Task: estimate the r²SCAN+rVV10 result for monoclinic RbAlTiO$_{4}$ [P2$_{1}$/m].
Answer: incompressibility 104 GPa

Task: estimate the r²SCAN result for monoclinic Nd$_{2}$Os$_{3}$B$_{5}$ [C2].
Answer: incompressibility 179 GPa

Task: estimate the r²SCAN result for monoclinic Hf$_{2}$Zr$_{2}$C$_{3}$ [C2/m].
Answer: incompressibility 185 GPa

Q: What does r²SCAN+rVV10 give for rhombohedral Ni$_{3}$Pt$_{2}$Ag$_{2}$ [R-3m]?
A: The incompressibility is 196 GPa.

Q: What does r²SCAN give for monoclinic Nb$_{3}$MoCo$_{2}$Ni$_{2}$Si$_{4}$ [Pm]?
A: The incompressibility is 221 GPa.

Q: What does r²SCAN give for orthorhombic Zn$_{3}$CrN$_{4}$ [Pmn2$_{1}$]?
A: The incompressibility is 169 GPa.

Q: What does r²SCAN+rVV10 give for monoclinic MoTeSe [C2/m]?
A: The incompressibility is 43 GPa.

Task: estimate the r²SCAN+U result for rhombohedral CoMn$_{2}$Ti$_{3}$(PO$_{4}$)$_{6}$ [R3].
Answer: incompressibility 129 GPa

Q: What does r²SCAN give for orthorhombic ordered CsRbBa$_{0.5}$Sr$_{0.5}$ThO$_{4}$ [Pma2]?
A: The incompressibility is 63 GPa.

Task: estimate the r²SCAN result for Zr2Fe3Pd [R-3m].
Answer: incompressibility 143 GPa

Q: What does r²SCAN+rVV10 give for tetragonal Y$_{4}$TaN$_{5}$ [I4]?
A: The incompressibility is 171 GPa.

Q: What does r²SCAN give for tetragonal TiP$_{2}$ [I4/mcm]?
A: The incompressibility is 137 GPa.

Task: estimate the r²SCAN+rVV10 result for BaY2Sn2Se [Pmmn].
Answer: incompressibility 59 GPa

Q: What does r²SCAN give for cubic Ti$_{3}$TaC$_{4}$ [Pm-3m]?
A: The incompressibility is 286 GPa.

Q: What does r²SCAN+U give for monoclinic V$_{3}$(PO$_{4}$)$_{2}$ [P2$_{1}$/c]?
A: The incompressibility is 97 GPa.

Task: estimate the r²SCAN+rVV10 result for tetragonal ordered Na$_{0.5}$Li$_{0.5}$Mg$_{2}$Al$_{5}$Te$_{10}$ [I-4].
Answer: incompressibility 31 GPa